Computed values

Task: estimate the LDA result for the point defect Pd_Pt (next to 12 Pt) in MgPt7 [Fm-3m] (1 out of 28) (remark: doubtful: it includes the strain energy of another functional's geometry).
Answer: substitutional energy 0.05 eV

Q: What does PET-MAD-S 1.6 (machine-learned potential) give for the point defect Ti_Y in Y2ScTe2 [P4/mbm] (1 out of 12)?
A: The substitutional energy is 1.79 eV.

Task: estimate the HSE06 result for the point defect Sn_S (site 2 of 3) in Cu2C3S3 [P-1] (1 out of 12).
Answer: substitutional energy 1.30 eV

Task: estimate the vdW-DF2 result for Bi substituting for Ga in L12 Fe3Ga [Pm-3m] (1 in 8) (remark: doubtful: it includes the strain energy of another functional's geometry).
Answer: substitutional energy 2.33 eV